crystal	space group	system	method	remark	result
TaPd₆Te	P4/mmm	neutral Pd vacancy defect (next to 8 Pd, 2 Ta and 2 Te), simulation box of 32 atoms	HSE06 hybrid DFT	-	density of states within about 0.4 eV of the Fermi level 0.362 states/eV per atom
La4Bi3Te	I4/mmm	Pb substituting for Bi (site 2 of 2), 6.67% Pb	DFT (PBEsol)	-	density of states within about 0.4 eV of the Fermi level 0.335 states/eV per atom
Sc2HfB6	P6/mmm	neutral B interstitial, 27-atom cell	r2SCAN meta-GGA	-	density of states within about 0.4 eV of the Fermi level 0.173 states/eV per atom
MgTiPd₁₄	P4/mmm	neutral Mg antisite on the Pd site (site 2 of 5), simulation box of 32 atoms	WC	doubtful: the average over energy may be far from the value at the Fermi level itself, and can even change the other way	density of states within about 0.4 eV of the Fermi level 0.980 states/eV per atom
Zr₃Pd₃Zn₂Al	Amm2	neutral interstitial Pd, simulation box of 27 atoms	optB86b-vdW	-	density of states within about 0.4 eV of the Fermi level 0.634 states/eV per atom
FePtNi	P4mm	neutral Pt antisite on the Fe site (14-fold site), simulation box of 24 atoms	DFT (PBEsol)	-	density of states within about 0.4 eV of the Fermi level 1.275 states/eV per atom; spin polarisation near the Fermi level -32.85 %; net spin moment of the cell 26.72 μB; largest spin moment on one atom 2.771 μB
Ru2Cu3Al10	P-1	neutral Al vacancy (site 1 of 5), 30-atom cell	DFT (PBEsol)	-	density of states within about 0.4 eV of the Fermi level 0.437 states/eV per atom
Y3TiFe8	Cm	Zn substituting for Fe (site 2 of 4), 1 in 24	DFT (PBEsol)	doubtful	density of states within about 0.4 eV of the Fermi level 0.942 states/eV per atom; spin polarisation near the Fermi level -13.19 %; net spin moment of the cell 32.27 μB; largest spin moment on one atom 1.824 μB
ScZr₁₂Zn₃	P4/mmm	Hf substituting for Zr (site 3 of 5), substitution level 1/24	r2SCAN+SOC	-	density of states within about 0.4 eV of the Fermi level 1.001 states/eV per atom
In2Sn2BiSb	P-4m2	-	rMS-RPBEl	doubtful	density of states within about 0.4 eV of the Fermi level 0.332 states/eV per atom
Ti2Nb5Mo	I4/mmm	-	r2SCAN+SOC	-	density of states within about 0.4 eV of the Fermi level 1.386 states/eV per atom
Ti₃Ta₄NbC₄	P3m1	Zr substituting for Nb, substitution level 1/4	r2SCAN meta-GGA	-	density of states within about 0.4 eV of the Fermi level 0.626 states/eV per atom
Ba₂Pt₈As	Cm	neutral Pt vacancy defect (next to 1 As and 7 Pt), simulation box of 33 atoms	HSE06 hybrid DFT	-	density of states within about 0.4 eV of the Fermi level 0.391 states/eV per atom
Cr₂₃C₆	Fm3̄m	Fe substituting for Cr (12-fold site), substitution level 1/23	DFT-LDA	-	density of states within about 0.4 eV of the Fermi level 0.863 states/eV per atom
TaMo₇N₈	Cm	neutral Mo vacancy defect (site 4 of 5), simulation box of 32 atoms	HISS	-	density of states within about 0.4 eV of the Fermi level 0.294 states/eV per atom
MgCo₂BiO₆	R3	-	r2SCAN+rVV10	-	density of states within about 0.4 eV of the Fermi level 0.252 states/eV per atom
PdAu3	Pmm2	neutral Pd-on-Au antisite (site 2 of 3), 32-atom cell	HSE06 hybrid DFT	-	density of states within about 0.4 eV of the Fermi level 0.260 states/eV per atom
Ti₃N	R3̄c	vanadium substituting for Ti, substitution level 1/24	N12	-	density of states within about 0.4 eV of the Fermi level 0.860 states/eV per atom
La₃PdSn₃Ge₂	P31m	-	optB88-vdW	-	density of states within about 0.4 eV of the Fermi level 0.591 states/eV per atom
Ti4AuSiN2	P-6m2	neutral N-on-Si antisite, 32-atom cell	SOGGA	-	density of states within about 0.4 eV of the Fermi level 0.493 states/eV per atom
Ir₂Co₂PtAl₅	P1̄	-	DFT (PBEsol)	-	density of states within about 0.4 eV of the Fermi level 0.371 states/eV per atom
TiIrCoAl	P4mm	-	r2SCAN meta-GGA	-	density of states within about 0.4 eV of the Fermi level 0.726 states/eV per atom
CoCu₃Al₅	C2	Hg substituting for Al (next to 4 Cu), substitution level 1/20	r2SCAN meta-GGA	-	density of states within about 0.4 eV of the Fermi level 0.390 states/eV per atom; spin polarisation near the Fermi level -18.28 %; net spin moment of the cell 6.171 μB; largest spin moment on one atom 1.760 μB
Sc₉SbGe₆	P1	mid pair	DFT (PBEsol)	-	density of states within about 0.4 eV of the Fermi level 0.662 states/eV per atom; interaction energy of the pair (negative for attraction) -0.718 eV
BaMg2AgGa	I4mm	neutral Ag-on-Ga antisite, 25-atom cell	DFT (PBEsol)	-	density of states within about 0.4 eV of the Fermi level 0.669 states/eV per atom
TaMn₂Ge	P4/mmm	-	DFT (PBEsol)	-	density of states within about 0.4 eV of the Fermi level 0.815 states/eV per atom; largest spin moment on one atom 0.551 μB
Nb₆Mo₅Al	C2/m	-	HSE06 hybrid DFT	-	density of states within about 0.4 eV of the Fermi level 0.501 states/eV per atom
TiPdGe	P6̄2m	-	DFT (PBEsol)	-	density of states within about 0.4 eV of the Fermi level 0.634 states/eV per atom
CaMg₈Rh₄	I4/mmm	Pd substituting for Rh, doped with 25% palladium	PBEsol+SOC	doubtful: the average over energy may be far from the value at the Fermi level itself, and can even change the other way	density of states within about 0.4 eV of the Fermi level 0.464 states/eV per atom
Ni₄GeSi	P4mm	-	TM	-	density of states within about 0.4 eV of the Fermi level 0.310 states/eV per atom
In₅P₃As₂	C2/m	Se substituting for P (site 2 of 2), substitution level 1/9	HSE06 hybrid DFT	-	density of states within about 0.4 eV of the Fermi level 0.357 states/eV per atom
In2AlSb3	Cmc21	Zn substituting for Al, 1 in 4	r2SCAN meta-GGA	-	density of states within about 0.4 eV of the Fermi level 0.296 states/eV per atom